{"compound": "CuAlTe2", "system": "freestanding sheet, uniaxial strain of +1.5% in the sheet plane, transverse to the shortest primitive vector", "method": "HSEsol", "CBM depth below vacuum [eV]": 3.3}
{"compound": "ZrSSe", "system": "freestanding sheet, same cell size and shape as SnSSe", "method": "DFT-LDA", "CBM depth below vacuum [eV]": 5.4}
{"compound": "Bi3Sb3SeS2Te6", "system": "freestanding sheet, in-plane εxx = εyy = -0.8%", "method": "DFT (PBEsol)", "remark": "doubtful", "CBM depth below vacuum [eV]": 4.1}
{"compound": "ordered MoSe1.75S0.25", "system": "freestanding sheet, in-plane εxx = εyy = +2%", "method": "DFT (PBEsol)", "remark": "doubtful", "CBM depth below vacuum [eV]": 4.0}
{"compound": "ZnO", "system": "sheet, on the lattice of NiO", "method": "DFT (PBEsol)", "CBM depth below vacuum [eV]": 2.8}
{"compound": "BiSbSe2Te", "system": "sheet", "method": "PBE+D3", "CBM depth below vacuum [eV]": 4.7}
{"compound": "Bi2Se2Te", "system": "freestanding sheet, in-plane εxx = εyy = -0.8%", "method": "RPBE+D3", "CBM depth below vacuum [eV]": 4.6}
{"compound": "GaSe", "system": "freestanding sheet, same cell size and shape as GaTe", "method": "PBE+D3", "CBM depth below vacuum [eV]": 4.4}
{"compound": "ordered Sn0.5Ge0.5O", "system": "freestanding sheet", "method": "WC", "CBM depth below vacuum [eV]": 2.5}
{"compound": "InGaTe3", "system": "freestanding sheet", "method": "DFT-LDA", "remark": "doubtful", "CBM depth below vacuum [eV]": 5.3}
{"compound": "Sb2SeTe2", "system": "freestanding sheet, in-plane εxx = εyy = +1.6%", "method": "HSE06@PBE", "remark": "doubtful", "CBM depth below vacuum [eV]": 4.1}
{"compound": "SnO2", "system": "freestanding sheet, uniaxial strain of -1% in the sheet plane, transverse to the shortest primitive vector", "method": "vdW-DF2", "CBM depth below vacuum [eV]": 6.8}
{"compound": "In2SeS", "system": "sheet", "method": "DFT-LDA", "remark": "doubtful", "CBM depth below vacuum [eV]": 4.5}
{"compound": "ordered Hf0.5Zr0.5Se2", "system": "freestanding sheet, in-plane εxx = εyy = +2%", "method": "rSCAN", "CBM depth below vacuum [eV]": 5.1}
{"compound": "GeS", "system": "freestanding sheet", "method": "DFT (PBE)", "CBM depth below vacuum [eV]": 3.3}
{"compound": "ordered Hf0.5Zr0.5SSe", "system": "freestanding sheet, in-plane εxx = εyy = +3%", "method": "HSE06@PBE", "remark": "doubtful", "CBM depth below vacuum [eV]": 4.6}